DFT results

a Sn(100) coating on BaO-terminated BaTiO<sub>3</sub>(001) (cubic perovskite structure) was studied in r2SCAN+rVV10 (remark: the interface didn't stay intact), where its interfacial spacing d equals 2.89 Å.
an Al<sub>3</sub>Sc(111) coating on NiGe(111) (MnP structure) was studied in r2SCAN+rVV10, where its interfacial spacing d equals 1.78 Å.